First-principles data

formula  space group  system  method  remark  result
LuIr3B2  P6/mmm  neutral vacant B site, 36-atom supercell, elemental reference states  PET-OMAD-S (machine-learned potential)  -  formation energy 0.45 eV
SrCuNiF6  C2  (100) surface, 10.8 Å film  HISS  -  maximum spin magnetic moment on a single atom 1.808 μ_B
CaPdZn2Ge(100) surface  Imm2  6.2-Å-thick slab  PBEsol  doubtful: the cell's symmetry or starting geometry may have kept it from a lower structure  surface formation energy 1.09 J m⁻²
In3Se2  R-3m  P on the Se site, substitution level 1/14  PBEsol+D3(BJ)  -  electronic DOS in a window of about ±0.4 eV centered on the Fermi energy 0.309 states/eV per atom
CaNi4O8  R-3m  Sb on the Ni site (site 2 of 2), substitution level 1/8  PBEsol+DMFT  -  maximum dynamically screened moment of a d shell in the paramagnetic state 1.809 μ_B; max. instantaneous d moment 1.863 μ_B
BaCuGe3  -  (100)-oriented slab, thickness ≈ 9 Å, indices referred to the ordered cell, Pt substituted for the outermost Cu  PBEsol  doubtful  electronic DOS in a window of about ±0.2 eV centered on the Fermi energy 0.367 states/eV per atom
PtCuAl6  Pmmm  neutral vacant Cu site, 32-atom supercell, elemental reference states  SevenNet-0 (machine-learned potential)  -  formation energy 0.59 eV
CoAg2Cu3(10-10) surface  P-3m1  6.9-Å-thick slab  HSE06  -  theoretical band gap Eg 0.00 eV